formula & space group & case & theory & remark & result \\
\hline
CaF2 & Fm-3m & Mg on Ca's site next to a vacancy of Ca, in the lowest form on its migration path & HSE06 hybrid DFT & not checked against measurements & lowest principal value of the elastic dipole (positive if it expands the crystal) (charge -2, Fermi level at the valence band top) 4.1 eV; middle principal value of the elastic dipole (positive if it expands the crystal) (charge -2, Fermi level at the valence band top) 5.9 eV; highest principal value of the elastic dipole (positive if it expands the crystal) (charge -2, Fermi level at the valence band top) 7.7 eV \\
amorphous oxide of In and Zn in the atomic ratio 1:2 & - & Zn atom (bonded to 4 O; to 5 O without the defect; 3.54 Å from the defect) at an O vacancy holding one H (charge +1; as H on metal; the missing O was bonded to 1 In and 3 Zn; nearest metals Zn at 1.9 Å, Zn at 2.0 Å, In at 2.3 Å, Zn at 2.6 Å and Zn at 3.4 Å) & r2SCAN meta-GGA & such values missed their lab check; a learned potential made the glass & quadrupole coupling C_Q of ⁶⁷Zn -23.5 MHz; field-gradient asymmetry η 0.61 \\
Ni interstitial in a-MgAl₂O₄ & - & +1 charge state, Fermi level at the middle of the gap, averaged over supercells using the most stable site in each & PBEsol on r2SCAN geometries & not checked against measurements; a learned potential made the glass & solution energy (against bulk Ni) 1.90 eV; solution energy (against a free Ni atom) -3.56 eV \\
breaking of the Ti-O bond in a cluster model of TiO₂, Ti(OH)₃-OTi(OH)₃, on reaction with H₂PO₄⁻ in the aqueous phase & - & 1 M etchant, 3 extra explicit solvent waters, competing path to the lowest found, bond from metal to incoming group forms first & ωB97M-V/C-PCM//B3LYP-D4 & this method missed its lab check; the metal has fewer neighbors than in many solids, so may react far more easily than its film; the metal may hold too few waters; ωB97M-V's barriers on metals are below measured ones; forms with a further bridge, which can be much lower, were left out & Gibbs energy barrier at 25 °C (largest rise from the reactants or any minimum reached first) 60.9 kJ/mol \\